Simulation summary

DD-PBE0 on r2SCAN+rVV10 geometries run on phosphorus-doped, titanium-deficient rutile TiO2 (4 P_Ti and 1 Ti vacancy per 16-formula-unit supercell), lowest arrangement found, stress-free, space group P1 (remark: not checked against measurements; the rutile cell can't hold a distortion that may lower it) finished: calculated energy gap = 4.10 eV
r2SCAN+rVV10 run on NaCl-type GaN with 16.7% Be and 16.7% Ge substitution on the cation sublattice, stress-free, one quasi-random Ga32Be8Ge8N48 cell (remark: the same calculation in HSE06 missed its lab check) finished: calculated energy gap (counting any defect levels) = 1.50 eV
HSE06 on r2SCAN+rVV10 geometries run on Na and In co-doped wurtzite ZnO (8.33% and 8.33% of cation sites, respectively), stress-free, one quasi-random Zn40Na4In4O48 cell (remark: this method missed its lab check) finished: calculated energy gap (counting any defect levels) = 2.04 eV
HSE06 on r2SCAN+rVV10 geometries run on R-type MoSi2N4 bilayer with AbBcBbA BcCaCcB stacking, under a vertical pressure of 1 GPa, sites lettered from the bottom, anions in capitals (remark: not checked against measurements) finished: calculated energy gap = 2.20 eV